{"formula": "orthorhombic Hf0.5Zr0.5O2 between TiN(111) electrodes with 5.6 more O per nm²", "case": "O atom (bonded to 1 Hf at 2.07 Å and 3 Ti at 2.09 to 2.34 Å; 2.9 Å from the defect's centre; 1.3 Å outside the electrode's outer plane that the polarization points towards) at Cl on N's site (0.9 Å into the electrode from the electrode's outer plane that the polarization points towards) in a stack", "xc": "PBEsol ΔSCF on r2SCAN geometries", "remark": "atoms' shifts narrowly missed their lab check; one small model of the interface; the oxide has a head-to-head domain wall", "O 1s CLS vs. the same atom with the defect absent [eV]": -0.20, "O 1s chemical shift due to initial-state effects, relative to the same atom in the defect-free system [eV]": -0.14, "core-hole screening contribution to the O 1s shift with respect to the same atom in the absence of the defect [eV]": -0.06}
{"formula": "amorphous oxide of Ga and Zn in the atomic ratio 1:5", "case": "O atom (neighbours Zn at 1.97 Å (which has 4 O), Zn at 2.03 Å (4 O), Zn at 2.03 Å (4 O), Zn at 2.12 Å (4 O); 2.58 Å from the defect) at interstitial H (charge -1; as H on metal; nearest metals Zn at 1.5 Å, Zn at 2.0 Å, Zn at 2.7 Å, Zn at 2.8 Å and Zn at 3.0 Å)", "xc": "LAK ΔSCF on r2SCAN geometries", "remark": "not checked against measurements; a learned potential made the glass; usually not the lowest form at this charge; without the cell's charged background, about 0.2 eV higher per unit of positive charge", "EB(O 1s) − ⟨EB(O 1s, defect-free film)⟩ [eV]": -0.61}